Simulation summary

Calculations on lutetium at the strontium position (Lu<sub>Sr</sub>) (12-fold site) in n = 2 Ruddlesden–Popper Sr<sub>3</sub>Ti<sub>2</sub>O<sub>7</sub> (1 out of 6) with DFT-r2SCAN (remark: doubtful: the moment doesn't fit the electron count, so bands are partly filled on this k-mesh) yield a net spin magnetization integrated over the cell of 0.747 μB and a highest spin magnetic moment among all atomic sites of 0.205 μB.
Calculations on Sc<sub>2</sub>Rh<sub>4</sub>Ag<sub>2</sub>B (I4/mmm) with BEEF-vdW yield a DOS near E<sub>F</sub> (about ±0.4 eV) of 0.398 states/eV per atom.
Calculations on antimony at the tin position (Sb<sub>Sn</sub>) in GeSi<sub>5</sub>C<sub>5</sub>Sn (Pm) (1 out of 4) with DFT-r2SCAN yield a DOS near E<sub>F</sub> (about ±0.4 eV) of 0.092 states/eV per atom.
With HSE12s, we obtain for ZrMoN<sub>2</sub> (R-3) a DOS near E<sub>F</sub> (about ±0.4 eV) of 0.233 states/eV per atom.